Simulation summary

crystal  case  method  remark  vacuum work function [eV]
BiSbTe3  Pb substituting for Sb in a sheet, under +3% of biaxial strain in its plane, 25% Pb  r2SCAN  doubtful  5.42
YCl  2D sheet  LDA  -  4.86